Bi2MnTe4 in R-3m; HSE06+D3 (remark: D3 may have made this false; in its own antiferromagnetic order); net magnetic moment: 0.00 μB/atom